Computed values

compound & symmetry & system & theory & remark & result \\
\hline
clean (10$\bar{1}$0) face of GaN & - & reaction NH2N(CH3)2(g) → NH2* + N(CH3)2* (dissociative adsorption; NH2 goes to the N atom and N(CH3)2 to the Ga atom) at two top atoms that face each other across a trough (bare Ga and bare N), A = 1.32 nm² per surface cell & r²SCAN+rVV10 & - & Bader charge of the reacting Ga atom at the transition state 1.72 e \\
oxygen interstitial (O_i) in the vicinity of the SiO$_2$–4H-SiC(11$\bar{2}$0) interface & - & 1.1 Å into the 4H-SiC from interface 2, bonded to 2 Si at charge 0, bonded to 2 Si at charge -2, Fermi level at the VBM of 4H-SiC, against O2 molecules & HISS & one site in one model; its rebonding leaves an atom further out short of a bond; not converged with the cell's size; its depth differs with its charge; not checked against measurements & E^f (q = -2) 5.04 eV \\
an extra Ar atom in amorphous Ta4N5 & - & mean over cells, without zero-point energy & r2SCAN & not checked against measurements; a cell of the glass isn't fully settled; the settled glass's own saddles weren't calculated, which makes the barrier unsure; a most stable site has a host atom moved to another place, and a lower one may have been missed; leaves out a cell with no converged saddle; for H in metallic glasses such barriers are mostly above the measured ones; a learned potential made the glass & diffusion activation energy E$_D$ 5.05 eV \\
O interstitial near the o-Hf$_{0.5}$Zr$_{0.5}$O$_2$(100)/a-SiO$_2$ interface & - & 5.6 Å into the orthorhombic Hf0.5Zr0.5O2 from interface 2, bonded to 2 Hf + 1 O at charge 0, bonded to 2 Hf + 1 Zr at charge -2 & r2SCAN & one site in one model; shallow levels aren't counted & stable charge q for E$_F$ at the VBM of orthorhombic Hf$_{0.5}$Zr$_{0.5}$O$_2$ 0.00 e; favored charge state at E$_F$ = E$_C$ of orthorhombic Hf$_{0.5}$Zr$_{0.5}$O$_2$ -2 e \\
an extra La atom in porous organosilicate glass (SiCOH) with two methyl groups to three Si & - & mean over cells' lowest sites & DD-PBE0 on r²SCAN geometries & not checked against measurements; the glass is a bond-switching model & double donor level (2+/+) above E$_v$ 4.76 eV; donor level (+/0) above E$_v$ 7.69 eV \\
fluorinated anatase TiO2(001), with 4.7 terminal F per nm² & - & recoil ejection of TiF from the surface, kick along the outward normal to the group TiF as a whole, which has 4 Ti-O bonds to the surface and whose Ti lies 1.45 Å below the highest atom, 1.28 nm² cell at 0 K & RPBE on r²SCAN geometries & not checked against measurements & neutral TiF removal energy at frozen geometry 15.20 eV \\
W$_2$C (tungsten hemicarbide) & #162 & vacancy-mediated migration of Cr, on the W sublattice, in a pair with one W vacancy & PBEsol on r²SCAN geometries & not checked against measurements & solute–vacancy binding energy (positive = attractive) 0.17 eV \\
cyclo[C(O)CH$_2$CH$_2$CHCHCH$_2$CH$_2$CH]_ad + O_ad → cyclo[C(O)CH$_2$CH$_2$CCHCH$_2$CH$_2$CH]_ad + OH_ad on the (111) surface of Pt & - & - & rev-vdW-DF2 & this method missed its lab check & E$_{TS}$ − E$_{IS}$, with the reactants adsorbed separately as the initial state 1.10 eV \\
hydrogenated amorphous silicon carbide (a-SiC:H, 42 at.% H, Si$_{40}$C$_{44}$H$_{60}$ cell) & - & reaction Si-H + CH3OH → Si-OCH3 + H2 of one molecule with one Si-H bond, lowest-lying among such bonds considered & PBE0-D3(BJ) on r²SCAN+rVV10 geometries & the same calculation in r2SCAN+rVV10 missed its lab check on reaction energies; the glass is a bond-switching model & reaction energy (relative to the gas-phase molecule and pristine glass, by-product in the gas phase, negative if exothermic) -0.91 eV \\
a-InGaO (In:Ga = 1:5) & - & Ga atom (bonded to 4 O; 3.15 Å from the defect) at an O vacancy holding one H (charge +1; as H on metal; the missing O was bonded to 4 Ga; nearest metals Ga at 1.9 Å, Ga at 2.1 Å, Ga at 2.5 Å, Ga at 2.7 Å and Ga at 3.0 Å) & r2SCAN & such values missed their lab check; a learned potential made the glass; the structure isn't a minimum in HSE06; includes a lasting rearrangement of the glass & NQCC C_Q for Ga-71 -20.8 MHz; η$_Q$ 0.81 \\
freestanding 1T-HfS$_2$ monolayer with one Co adatom & - & - & r²SCAN+rVV10 & - & stable charge state at midgap Fermi level 1 e \\
a single Ga adatom on Al(111) & - & - & r²SCAN+rVV10 & this method missed its lab check on metal adatoms & adatom adsorption energy E$_{ads}$ (gas-phase atom as zero, negative if bound) -2.680 eV \\
amorphous InGaZnO4 with 6.9 OH per nm² & - & Ta atom (in C8H19N2Ta; bonded to 2 N, and to 3 O of the surface) of the adsorbed product of the step O-H* + O-Ta(NtBu)(NEt2)2* → (O)2Ta(NtBu)(NEt2)* + HNEt2 (earlier: Ta(NtBu)(NEt2)3 binds at O-H and loses NEt2 as HNEt2), coverage 0.86 per nm² & r²SCAN on r²SCAN+rVV10 geometries & one small patch, and a learned potential made the glass; the surface is metastable, as it has a lower form; the product may have lower forms & ground-state Bader charge of Ta 2.53 e; Ta Bader charge (core-hole state, incl. hole charge) 2.35 e; increase in the adsorbate's Bader electron population with the core hole (an overestimate of the charge transfer) 0.42 \\
pre-reactive complex for gas-phase ligand exchange between InH(CH$_3$)$_2$ and BH$_3$ to form InH$_2$(CH$_3$) and BH$_2$CH$_3$ & - & in the singlet electronic state & ωB97X-D3(BJ) & - & separation of the boron and carbon atoms between which the reaction forms a bond 3.74 Å; MBO(B–C) for the bond formed during the reaction 0.00 \\
F/Si(100) at a coverage of 13.5 atoms/nm² (starting from the clean p(2×2) buckled-dimer surface) & - & one impact of a neutral 15 eV Ar atom, incident at 90° to the surface plane, undeflected path 0.72 Å from F and 1.81 Å from Si, respectively 1.0 Å above and 0.2 Å below the highest host atom, depth positive below that atom, target temperature 0 K & r²SCAN molecular dynamics & one trajectory, not a mean & kinetic energy of the projectile at t = 1.3 fs 15.01 eV; kinetic energy of the projectile at t = 8.9 fs 14.90 eV; kinetic energy of the projectile at t = 16.7 fs 13.55 eV; kinetic energy of the projectile at t = 25.5 fs 7.09 eV; kinetic energy of the projectile at t = 39.7 fs 3.52 eV; kinetic energy of the projectile at t = 55.8 fs 2.53 eV \\
B3-type GaN with cation-site occupancies of 12.5% Li and 12.5% Ta & - & relaxed lattice parameters and positions (zero stress), one Ga$_{36}$Li$_6$Ta$_6$N$_{48}$ SQS, no configurational averaging & r²SCAN+rVV10 & - & average volume per cation 23.38 Å3 \\
non-crystalline SiO$_2$ with 1 mol of OH per 6 mol of Si (simulation cell Si$_{36}$O$_{75}$H$_6$) & - & one Cl2 molecule, lowest-energy interstitial site of one cell, centre 2.83 Å from the nearest pristine host atom, shortest contact with the host Cl···O 2.58 Å & r²SCAN+rVV10 & not checked against measurements; the glass is a bond-switching model & solution energy E$_{sol}$ (gas-phase reference, negative = bound) -0.45 eV; zero-point energy correction to the solution energy 0.03 eV \\
bixbyite In2O3 & Ia-3 & F on O's site next to Zn on In's site, charge +1, spin 1/2, on the In site with 6 O at a mean 2.19 Å, about C1 symmetry, nucleus: O with 1 Zn at 2.06 Å and 3 In at 2.22 to 2.38 Å, with the most spin & r²SCAN on HSE06 geometries & - & e²qQ/h for ¹⁷O -6.85 MHz; spin-up minus spin-down electron count in the atom's Voronoi cell 0.372 electrons \\
β-Si3N4(0001) with 6.0 NH2 and 6.0 NH per nm² & - & band of the rock of NH2 bonded to Si (4 modes per cell) at the reacting site before the step N-H* + Hf(MeCp)2Me(OMe) → N-Hf(MeCp)2(OMe)* + CH4, 1.5 nm² cell & PBEsol & not checked against measurements; rough, from few k-points & in-plane IR intensity per cell (x + y) 510 km/mol \\
manganese adatom on copper (110) & - & - & RPBE & the same calculation in r2SCAN+rVV10 missed its lab check on barriers & adatom migration barrier for hopping in the most favorable direction 0.141 eV; E$_d$ (hopping, second easiest direction) 0.982 eV; E$_{exch}$, barrier for swapping with a top-layer atom 0.187 eV \\
gaseous CF2ICF2I & - & name: tetrafluoro-1,2-diiodoethane & G0W0@ωB97X-D3(BJ)//ωB97X-D3(BJ) & - & binding energy of occupied level 7 counted down from the HOMO, degenerate levels counted once 16.1 eV; binding energy of occupied level 8 counted down from the HOMO, degenerate levels counted once 16.7 eV; binding energy of occupied level 9 counted down from the HOMO, degenerate levels counted once 17.3 eV; binding energy of occupied level 10 counted down from the HOMO, degenerate levels counted once 18.2 eV; binding energy of occupied level 11 counted down from the HOMO, degenerate levels counted once 18.6 eV; binding energy of occupied level 12 counted down from the HOMO, degenerate levels counted once 19.5 eV \\
gas-phase dissociative electron attachment e⁻ + ScCl3(SMe2) → ScCl2(SMe2)⁻ (as loosely held pieces) + Cl & - & - & r²SCAN-D4//ωB97X-D3(BJ) & not checked against measurements; another form is lower in this method & thermochemical threshold at 0 K 4.96 eV \\
the reaction Ni(tmeda)Cl2(g) + 3 Al(CH3)3(g) → NiAl(s) + 2 Al(CH3)2Cl(g) + tmeda(g) + 5 CH3(g) & - & tmeda: tetramethylethylenediamine & CCSD(T) with measured sublimation enthalpies and rev-vdW-DF2's formation energy of the solid & - & Δ$_r$H(298 K) 6.19 eV \\
gas-phase proton-transfer ligand exchange between WO2Cl2 and (CH3)2NNH2 forming WO2(CH3N(CH3)NH)Cl + HCl & - & - & ωB97X-D3(BJ) & - & d(W-Cl) for the reacting bond of reactant 1 2.25 Å; MBO of the reacting W–Cl bond in reactant 1 1.09; first reactant's Hirshfeld charge on tungsten 0.78 e; second reactant's reacting H–N bond length 1.01 Å; H–N Mayer bond order in the second reactant (reacting bond) 0.99 \\